DFT results

TaWNb2S8 [P3m1]; SCAN+rVV10; E_form: -1.1 eV/atom
orthorhombic Fr3CsBr4F4 [Amm2]; r2SCAN meta-GGA; E_form: -2.0 eV/atom
tetragonal Hf2Au3Li [P4mm]; AM05 (remark: doubtful: it includes the strain energy of another functional's geometry); E_form: -0.4 eV/atom
tetragonal Ag2MnSnSe4 [I-42m]; SevenNet-l3i5 (machine-learned potential); E_form: -0.3 eV/atom
tetragonal Cs2SI4 [I4/mmm]; SCAN+rVV10; E_form: -1.1 eV/atom
rhombohedral In2SnSb [R3m]; DFT-LDA (remark: doubtful: it includes the strain energy of another functional's geometry); E_form: 0.1 eV/atom
tetragonal ordered AlAs0.5Sb0.5 [P4/nmm]; rMS-RPBEl; E_form: 0.0 eV/atom
orthorhombic SrLuAuS3 [Cmcm]; r2SCAN+SOC; E_form: -1.8 eV/atom
GeSnS3Se [Pm]; HSE06+D3(BJ); E_form: -0.4 eV/atom
trigonal MgCdBe4Te6 [P3m1]; optB88-vdW (remark: doubtful: it includes the strain energy of another functional's geometry); E_form: -0.4 eV/atom
hexagonal Hf4AuC2S [P-6m2]; GGA-PBEsol; E_form: -1.1 eV/atom
TiNbC2 [Pmm2]; HSE06 hybrid DFT; E_form: -0.2 eV/atom
orthorhombic TaAgInSn [Pmmm]; vdW-DF-cx; E_form: 0.2 eV/atom
Ru5Cu3 [Amm2]; HSE06 hybrid DFT; E_form: 0.3 eV/atom
rocksalt tungsten mononitride; DFT-LDA; E_form: -0.1 eV/atom [experiment: WN (δ, WC-type, P-6m2): formation enthalpy = -24.5 kJ/mol (298 K)]
monoclinic MgSiPAs [Cc]; PBEsol+SOC (remark: doubtful: it includes the strain energy of another functional's geometry); E_form: -0.3 eV/atom
2H-VSe2 [P63/mmc]; SCAN (remark: doubtful: it includes the strain energy of another functional's geometry); E_form: -0.8 eV/atom
hexagonal NaZnAs [P6_3/mmc]; r2SCAN meta-GGA; E_form: -0.5 eV/atom
tetragonal TaMoN [P4/nmm]; MACE-MPA-0 (machine-learned potential); E_form: -0.8 eV/atom
ilmenite-type calcium metaplumbate; r2SCAN+rVV10; E_form: -2.0 eV/atom
orthorhombic As2Al2N3P [Pmm2]; DFT-LDA (remark: doubtful: it includes the strain energy of another functional's geometry); E_form: -0.2 eV/atom
zincblende cadmium oxide; DFT-LDA (remark: doubtful: it includes the strain energy of another functional's geometry); E_form: -1.1 eV/atom [experiment: CdO (monteponite, Fm-3m): formation enthalpy = -258.2 kJ/mol]
monoclinic AgAuS [P2_1/m]; r2SCAN+rVV10; E_form: -0.1 eV/atom
orthorhombic CsBa2TaO5 [Immm]; r2SCAN+D3(BJ)-ATM (remark: doubtful: it includes the strain energy of another functional's geometry); E_form: -3.0 eV/atom
orthorhombic CaInBr3 [Cmcm]; MACE-MPA-0 (machine-learned potential); E_form: -1.7 eV/atom
YZn3Ru2 [Cmmm]; r2SCAN+rVV10; E_form: -0.2 eV/atom
LiNbO3-type zinc metagermanate; MACE-MPA-0+D3(BJ) (machine-learned potential); E_form: -1.7 eV/atom
TiSiC2 [P63mc]; GGA-PBEsol; E_form: -0.1 eV/atom
hexagonal Y3Sc3RhSi2 [P-62m]; HSE06 hybrid DFT (remark: doubtful: it includes the strain energy of another functional's geometry); E_form: -0.8 eV/atom
cubic La3Ge [Pm-3m]; PET-MAD-S 1.6 (machine-learned potential); E_form: -0.4 eV/atom
hexagonal Mg4PtZnGe2 [P-6m2]; r2SCAN meta-GGA; E_form: -0.2 eV/atom
hexagonal AgNi2In [P6_3/mmc]; r2SCAN+rVV10; E_form: 0.1 eV/atom